Simulation summary

BiAsSTe$_2$, 2D slab | DFT (PBE) (remark: doubtful) | ionization potential 5.2 eV
Nb$_5$MoN$_6$ in P-6m2 | rSCAN | volume 11 Å³ per atom